Formula, Space group, Functional, Remark, Magnetic moment [μB per atom]
ZnGe2Se, R3m, r²SCAN, -, 0.00
KBiO2, C2/c, r²SCAN, -, 0.00
NdSb2, Cmce, r2SCAN+rVV10, 4f moments left out, 0.00
PdS2, C2/c, r2SCAN+rVV10, -, 0.00
Na2PdP2, Cmcm, r2SCAN+rVV10, -, 0.00
Ti₆FeSbO₁₆, C2/m, r2SCAN+U, -, 0.00
HfMo6S8, P1, r²SCAN, -, 0.00
CaCu₃Co₄O₁₂ (calcium copper cobalt oxide), Im3̄, r²SCAN, the magnetic order is undecided, 0.05
Li3Be3As2P, P4/nmm, r²SCAN, -, 0.00
Ba2CuO3, P42/mmc, r2SCAN+U, -, 0.00
HgSi₂O₅, P2₁/c, r2SCANh, -, 0.00
V₂PdBaK₂O₈, P1̄, r2SCAN+rVV10, -, 0.00
W₄AlLiSi₇N₁₆, R3m, r²SCAN, -, 0.00
HgB₂Se₂, P3̄m1, r2SCANh, -, 0.00
ZnCu₂GeTe₄, Pc, HSE06, -, 0.00
BaBe₂As₂ (barium beryllium arsenide), I4/mmm, r2SCAN+rVV10, -, 0.00
Tl₅VO₅ (thallium vanadium oxide), P2₁, r2SCAN+rVV10, -, 0.00
Sn₃Ag₃Ge₂P₆, I4̄3m, r2SCAN+rVV10, -, 0.00
NiPb₆TlSbSi₆O₂₁, R3̄, r²SCAN, the magnetic order is undecided, 0.06
HfTaWB₂ (hafnium tantalum tungsten boride), P4₂/mnm, r²SCAN, -, 0.00
CuTaSe2, P63mc, r2SCANh, -, 0.00
Bi₃TeO₉B, P6₃, HSE06, -, 0.00
Ag₂TaNbO₆ (silver tantalum niobium oxide), R3, HSE06, -, 0.00
SnBi₂PbBa₄O₁₂, P4/m, r²SCAN, -, 0.00